trigonal ordered Mg0.5Cd0.5Te in P3m1 by DFT-PBEsol -> density 4.810 g/cm^3, average nearest-neighbor distance 2.796 angstrom, a-axis lattice constant 4.576 angstrom, length of lattice vector c 7.463 angstrom, average Te-site bond length (4 nearest neighbors) 2.801 angstrom
HfZrTa2Si4 in Pmm2 by MACE-MPA-0 (machine-learned potential) -> enthalpy of formation -0.38 eV per atom
tetragonal Nb4Ni3P8 in P-4m2 by DFT-PBE -> a-axis lattice constant 3.502 angstrom, length of lattice vector c 17.25 angstrom, density 6.244 g/cm^3, average nearest-neighbor distance 2.399 angstrom
CdZnS2 in Pmc21 by DFT-PBE -> calculated energy gap 1.43 eV
Mo3Fe3Ga2C2 in P-4m2 by DFT-PBE -> enthalpy of formation 0.03 eV per atom
orthorhombic SiO2 in Fddd by MACE-MPA-0 (machine-learned potential) -> enthalpy of formation -2.96 eV per atom [experimental value: SiO2 (alpha quartz, P3121): formation enthalpy -910.7 kJ/mol, or -3.146 eV/atom (single crystal, 298.15 K)]
orthorhombic TaTi3O8 in Cmmm by DFT-PBE -> cell volume per atom 11.1 Å^3/atom
orthorhombic ordered Si0.5Ge0.5C7 in Imm2 by HSE06@PBE -> calculated E_g (direct) 2.528 eV
monoclinic MoTi2NbN4 in P2/m, using the ZrTi2NbN4 cell parameters by DFT-r2SCAN -> density of states N(E) averaged over approximately E_F ± 0.2 eV 0.475 states/eV per atom
Li2Pb5 in P4/mbm by AM05 (remark: doubtful: the k-mesh, or the interpolation on it, may be too coarse) -> density of states N(E) averaged over approximately E_F ± 0.4 eV 0.400 states/eV per atom
orthorhombic NbAg5Sn2 in Pmm2 by LAK -> density of states N(E) averaged over approximately E_F ± 0.2 eV 0.495 states/eV per atom
orthorhombic HfWO5 in Pmn2_1 by DFT-PBEsol -> enthalpy of formation -2.70 eV per atom
Ta3TiVC5 in I4mm, +2.25% uniaxial strain along [001], other dimensions held by DFT-PBE -> average nearest-neighbor distance 2.195 angstrom, minimum distance from V to its nearest neighbors 2.201 angstrom, maximum distance from V to its first-shell neighbors 2.213 angstrom
rhombohedral ScBiFe2O6 in R3 by MACE-MPA-0 (machine-learned potential) -> cell volume per atom 12.3 Å^3/atom
tetragonal TmFe8CoGe2 in I4_1/amd by DFT-PBE -> cell volume per atom 13.3 Å^3/atom
trigonal Pb3STe2 in P-3m1 by DFT-r2SCAN (remark: doubtful: it includes the strain energy of another functional's geometry) -> enthalpy of formation -0.54 eV per atom